Formula & System & Method & Remark & Final-state (screening) part of the O 1s shift (relative to the substrate's own line) [eV] \\
\hline
hydroxylated wurtzite ZnO(0001) (5.6 bridging OH/nm²) & surface O atom (bonded to H and Zn, and to Hf of the adsorbate; donating an H bond to O; 0.5 Å above the adsorbate-free surface's top heavy atom) beside the adsorbed product of the step O-H* + Hf(NMe2)4 → O-Hf(NMe2)3* + HNMe2, coverage 0.92 per nm² & r2SCAN ΔSCF on r2SCAN+rVV10 geometries & its lab check passed, but had no case like this; the slab has an unscreened polarization field; the product may have lower forms & 0.95 \\